Task: estimate the r2SCAN result for monoclinic BaAl2O(BO3)2 (C2, no. 5) (spin polarisation off).
Answer: theoretical density 2.84 g/cc and energy of cohesion 6.48 eV/atom

Task: estimate the r2SCAN result for monoclinic K2CoS3 (C2/m, no. 12).
Answer: theoretical density 2.41 g/cc, energy relative to competing phases 73 meV atom⁻¹ and energy of cohesion 3.41 eV/atom

Task: estimate the r²SCAN+rVV10 result for LuOCl (P63mc).
Answer: theoretical density 6.93 g/cc, energy relative to competing phases -106 meV atom⁻¹ and energy of cohesion 6.37 eV/atom

Q: What does PBE give for tetragonal SrY2BeO5 (I4/mcm, no. 140)?
A: The theoretical density is 5.46 g/cc, the energy relative to competing phases is 30 meV atom⁻¹ and the energy of cohesion is 6.43 eV/atom.

Q: What does r2SCAN give for orthorhombic NaMnO2 (Cmmm, no. 65)?
A: The theoretical density is 4.33 g/cc, the energy relative to competing phases is 36 meV atom⁻¹ and the energy of cohesion is 4.54 eV/atom.
Experimentally, NaMnO2 (β, Pmmn) has a density of 4.2 g/cm³.

Q: What does r²SCAN+rVV10 give for Li2SrAs2 (P4/mmm)?
A: The theoretical density is 3.98 g/cc, the energy relative to competing phases is 85 meV atom⁻¹, the energy of cohesion is 3.18 eV/atom and the total density of states (TDOS) at EF is 0.17 per eV per atom.

Task: estimate the r²SCAN+U result for rhombohedral CaFeO3 (R3, no. 146).
Answer: theoretical density 4.04 g/cc and energy relative to competing phases 99 meV atom⁻¹

Task: estimate the r2SCAN result for rhombohedral BeAlB2 (R3m, no. 160).
Answer: theoretical density 2.42 g/cc, energy of cohesion 4.88 eV/atom and total density of states (TDOS) at EF 0.156 per eV per atom

Q: What does r²SCAN+rVV10 give for orthorhombic Cs2CoSe2 (Ibam, no. 72)?
A: The theoretical density is 4.68 g/cc, the energy relative to competing phases is -42 meV atom⁻¹ and the energy of cohesion is 3.41 eV/atom.

Task: estimate the PBE result for tetragonal Sr2ZrTiO6 (I4/m, no. 87).
Answer: theoretical density 5.18 g/cc, energy relative to competing phases 13 meV atom⁻¹ and energy of cohesion 6.54 eV/atom

Q: What does r2SCAN give for CsAlTiO4 (R-3m)?
A: The theoretical density is 3.24 g/cc, the energy relative to competing phases is 57 meV atom⁻¹ and the energy of cohesion is 5.92 eV/atom.

Q: What does r2SCAN give for Ni2BeSi (P63/mmc)?
A: The theoretical density is 6.14 g/cc, the energy of cohesion is 4.84 eV/atom and the total density of states (TDOS) at EF is 0.348 per eV per atom.

Q: What does r2SCAN give for cubic MnRhTe (F-43m, no. 216)?
A: The theoretical density is 8.20 g/cc, the energy relative to competing phases is 23 meV atom⁻¹, the energy of cohesion is 4.10 eV/atom and the total density of states (TDOS) at EF is 0.43 per eV per atom.

Task: estimate the r²SCAN+rVV10 result for tetragonal CsYb2I4Cl (I4/mcm, no. 140).
Answer: theoretical density 5.91 g/cc and energy of cohesion 3.42 eV/atom

Q: What does r2SCAN give for ThCr2Si2-type BaPd2As2?
A: The theoretical density is 7.80 g/cc, the energy of cohesion is 4.02 eV/atom and the total density of states (TDOS) at EF is 0.425 per eV per atom.

Q: What does r2SCAN give for trigonal LiUTaO6 (P312, no. 149)?
A: The theoretical density is 7.16 g/cc, the energy relative to competing phases is 123 meV atom⁻¹ and the energy of cohesion is 6.51 eV/atom.